Calculations on a vacancy on the Ga sublattice (V_Ga) in indium gallium zinc oxide (P2/m, monoclinic) (Ga and Zn ordered in rows, charge -2, spin 1/2, about Cs symmetry, nucleus: Ga with 5 O at 1.81 to 2.15 Å, 2.15 Å from the atom with the most spin) with HSE06 (remark: this charge is never the stable one; a lower, rearranged state exists; the state is in doubt; the isotropic part lacks core polarization) yield a ⁶⁹Ga isotropic hyperfine coupling of -53.6 MHz and an anisotropic part (A∥ − a_iso)/2 of the ⁶⁹Ga hyperfine interaction of -0.84 MHz.

Calculations on a C interstitial defect (C_i) in β-gallium sesquioxide (C2/m, monoclinic) (charge +3, spin 1/2, about Cs symmetry, nucleus: Ga with 6 O at 1.91 to 2.11 Å, 4.84 Å from the atom with the most spin, mean of 2 alike) with HSE06 (remark: this charge is never the stable one; the isotropic part lacks core polarization) yield a ⁶⁹Ga isotropic hyperfine coupling of 15.6 MHz and an anisotropic part (A∥ − a_iso)/2 of the ⁶⁹Ga hyperfine interaction of 0.73 MHz.

Calculations on O on N's site next to a vacancy of Ga in wurtzite GaN (P63mc) (charge 0, spin 1, about Cs symmetry, nucleus: Ga with 4 N at 1.88 to 1.99 Å, 4.68 Å from the atom with the most spin) with HSE06 (remark: the ground state is unsure; the isotropic part lacks core polarization) yield a ⁶⁹Ga isotropic hyperfine coupling of -9.27 MHz and an anisotropic part (A∥ − a_iso)/2 of the ⁶⁹Ga hyperfine interaction of 0.66 MHz.